| compound | space group | system | method | remark | surface formation energy [J/m^2] |
|---|---|---|---|---|---|
| Hf1 Rh1 Si1(100) surface | No. 62 | 12.9-Å-thick slab | hybrid DFT (HSE06) | doubtful: it includes the strain energy of another functional's geometry | 2.66 |
| O1 Y1(11-20) surface | No. 166 | 10.7-Å-thick slab | HISS+SOC | doubtful: it includes the strain energy of another functional's geometry | 1.01 |